DFT results

When a •Si≡C_3 centre near the polar-face 4H-SiC/SiO₂ interface (0.8 Å into the 4H-SiC from interface 1, the Si face, (0001), of 4H-SiC against SiO2, total charge 0, reaction: Si-H → bare Si + H in a nearby bond) is calculated with r2SCAN meta-GGA (remark: one path at one site in one model; the bonds that change differ from those named; the same calculation in HSE06 missed its lab check), the energy of the final state relative to the neutral passivated site alone is 2.07 eV.